Computed values

α-cristobalite SiO2(101) with 4.9 single silanols per nm², band of the Hf-O stretch of OH bonded to Hf (mixed with the bend of OH bonded to Hf; the lower in wavenumber of 2 such; one mode per cell) at the reacting site before the step Hf-O-H* + SiMe3(NMe2) → Hf-O-SiMe3* + HNMe2 (earlier: HfCl4 binds at O-H and loses Cl as HCl, then H2O replaces the grafted group's Cl with OH, releasing HCl (three times)), 1.6 nm² cell
functional: PBEsol
remark: such values missed their lab check in r2SCAN+rVV10; less sure, as it couples to atoms that were held
harmonic frequency: 618 1/cm